When Hf2WAl3 (R-3m) (+3% uniaxial strain along [0001], other dimensions held) is calculated with PET-OMAD-S (machine-learned potential) (remark: without LO-TO splitting), the highest phonon wavenumber at q = 0 (without LO–TO splitting) is 477 cm^-1.
When TiHf2Te6 (C2/m, monoclinic) is calculated with hybrid DFT (HSE06) (remark: doubtful: it includes the strain energy of another functional's geometry), the formation energy per atom is -0.94 eV per atom.
When VTaGe (Imma, orthorhombic) is calculated with DFT-PBEsol, the incompressibility is 205 GPa.
When Mg6TeS5 (Cm, monoclinic) is calculated with rVV10, the formation energy per atom is -1.34 eV per atom.
When InSbTe4 (C2/m) is calculated with hybrid DFT (HSE06), the electronic density of states near the Fermi level (within about 0.2 eV) is 0.478 states/eV per atom.
When AlGaCuIr (Cmme, orthorhombic) is calculated with r²SCAN+SOC, the electronic density of states near the Fermi level (within about 0.2 eV) is 0.082 states/eV per atom.
When TlScK2I6 (R3, rhombohedral) is calculated with DFT-PBEsol, the hole effective mass (harmonic mean over directions) is 1.093 mₑ, the G_VRH is 4.00 GPa, the Hill-averaged Young's modulus is 10.89 GPa, the elastic stiffness coefficient c11 is 21.81 GPa and the elastic stiffness coefficient c12 is 14.18 GPa.
When BaCaTiSnO6 (F-43m) is calculated with WC (remark: doubtful), the hole effective mass (harmonic mean over directions) is 1.101 mₑ.
We ran PET-MAD-S 1.6+D3(BJ) (machine-learned potential) on 1T-HfS2 (P-3m1) and found that its average κL at room temperature is 11.63 W/(m·K), its phonon thermal conductivity perpendicular to the c-axis at room temperature is 16.44 W/(m·K), its c-axis phonon thermal conductivity κph at room temperature is 2.004 W/(m·K) and its mean κ_lat of the monoisotopic crystal at room temperature is 11.73 W/(m·K).
When α-SnWO4 (+1% biaxial strain parallel to (001)) is calculated with hybrid DFT (HSE06), the wavenumber of the lowest-lying optical phonon at the Brillouin zone centre (negative if imaginary) is -37.61 cm^-1.
In the lab, Ni3Al (Pm-3m) shows a saturation moment per atom of 0.0575 μB (L12). We ran r²SCAN+rVV10 on γ′-Ni3Al (Pm-3m) and found that its magnetic moment is 0.23 μB per atom.
We ran DFT (r2SCAN) on ZrHf2Te3H6 (Cm, monoclinic) (remark: without LO-TO splitting) and found that its highest phonon wavenumber at q = 0 (without LO–TO splitting) is 1313 cm^-1.
We ran hybrid DFT (HSE06) on Ag2MgSiSe4 (I-42m, tetragonal) (-1.5% [001] uniaxial strain) (remark: without LO-TO splitting) and found that its highest phonon wavenumber at q = 0 (without LO–TO splitting) is 419 cm^-1.
We ran PET-OMAD-S (machine-learned potential) on aluminum monoselenide (AlSe) (Fm-3m, cubic) (remark: doubtful: it includes the strain energy of another functional's geometry) and found that its formation energy per atom is -0.46 eV per atom.
We ran DFT (r2SCAN) on TiCo3 (R-3m) (remark: doubtful) and found that its magnetic moment is 0.71 μB per atom.
We ran DFT-PBEsol on SnCdRb2Br6 (R3, rhombohedral) and found that its one-third of the trace of the high-frequency dielectric tensor is 4.632 and its static refractive index n(0) averaged over directions is 2.152.
We ran DFT-PBEsol on BiAu2Ca4P (P2/m, monoclinic) and found that its formation energy per atom is -0.87 eV per atom.
We ran DFT (LDA) on RbGaBr6 (P1) (remark: doubtful: it includes the strain energy of another functional's geometry) and found that its formation energy per atom is -1.17 eV per atom.
We ran hybrid DFT (HSE06) on ZnSc4P4S (R3m) and found that its ρ_calc is 2.675 g/cm^3, its mean nearest-neighbour distance is 2.485 Å, its lattice constant a is 4.117 Å, its lattice parameter c is 50.90 Å and its mean distance d_avg of the 4 nearest atoms from the Sc site is 2.545 Å.
When gallium(III) selenide (Ga2Se3) (I4_1md, tetragonal) (+1.2% biaxial strain parallel to (001)) is calculated with DFT (r2SCAN), the lattice constant a is 7.207 Å, the lattice parameter c is 11.04 Å, the ρ_calc is 4.358 g/cm^3, the mean nearest-neighbour distance is 2.389 Å, the d_min(Se–first shell) is 2.368 Å and the largest Se–ligand distance in the first coordination shell is 2.481 Å.
We ran PET-OMat-S (machine-learned potential) on MgPt2Ga (I4/mmm) and found that its V/N is 15.4 Å3/atom.
We ran DFT-PBEsol on CaLa2Ir (R3m) and found that its wavenumber of the lowest-lying optical phonon at the Brillouin zone centre (negative if imaginary) is 55.26 cm^-1.
We ran PET-OMat-S (machine-learned potential) on Ag2Zn2Ca (I4/mmm, tetragonal) and found that its elastic stiffness coefficient c44 is 18.51 GPa, its Poisson's ratio νH in the Hill approximation is 0.415, its longitudinal wave speed cL in a polycrystal is 3.172 km s⁻¹, its transverse wave speed cT in a polycrystalline solid is 1.206 km s⁻¹ and its ΘD (elastic) is 148.0 K.
When FrCsBaSrF6 (F-43m) is calculated with AM05, the me* is 0.45 mₑ.
We ran r²SCAN+D3(BJ)-ATM on CsRbLi2Te2 (P4mm) and found that its me* is 0.27 mₑ.
When Ga2AsBi (I-42d) (on the lattice of Al2AsBi) is calculated with DFT-PBEsol (remark: without LO-TO splitting), the highest phonon wavenumber at q = 0 (without LO–TO splitting) is 242 cm^-1.
We ran DFT-PBEsol on Fe2BaSi2N (I4/mmm, tetragonal) (remark: without LO-TO splitting) and found that its highest phonon wavenumber at q = 0 (without LO–TO splitting) is 889 cm^-1.
We ran DFT (r2SCAN) on V2Si (I4/mcm, tetragonal) (in the Mo2Si lattice) and found that its electronic density of states near the Fermi level (within about 0.2 eV) is 1.087 states/eV per atom.
When InScO3 (R32) is calculated with PET-MAD-S 1.6+D3(BJ) (machine-learned potential), the incompressibility is 183 GPa.
We ran PBEsol+D3(BJ) on AgSr2P (R-3m, rhombohedral) and found that its V/N is 30.0 Å3/atom.
We ran MACE-MPA-0 (machine-learned potential) on Nb4Mo3Pt (Pmmm) and found that its V/N is 16.9 Å3/atom.
When SnRhTi (P6_3/mmc, hexagonal) is calculated with PBEsol+SOC, the electronic density of states near the Fermi level (within about 0.2 eV) is 0.692 states/eV per atom.